Simulation summary

We ran DFT (PBEsol) on TaTi₂C (P6₃/mmc, #194) (at the lattice parameters of TaMo₂C) and found that its electronic density of states near the Fermi level (within about 0.2 eV) is 0.878 states/eV per atom.
When SrCa₂Cu (P4mm, #99) (at the lattice parameters of SrCa₂Au) is calculated with HSE06 hybrid DFT, the electronic density of states near the Fermi level (within about 0.2 eV) is 0.806 states/eV per atom and the average vF is 3.725 10⁵ m/s.
Experiment gives unstrained Fe (γ (fcc)) an ordered moment of 0.7 μB (for Fe, precipitates in fcc copper, 1.5-4.6 K, neutron diffraction). When A15 Fe (Pm3̄n, #223) (+1.2% isotropic strain within the (001) plane) is calculated with mTASK, the electronic density of states near the Fermi level (within about 0.2 eV) is 0.693 states/eV per atom, the spin polarization near EF is -65.33 % and the max. atomic spin moment ms is 2.945 μ_B.
When YAuNiGe₂ (I4̄m2, #119) (at the lattice parameters of YCuNiGe₂) is calculated with OFR2, the electronic density of states near the Fermi level (within about 0.2 eV) is 0.377 states/eV per atom.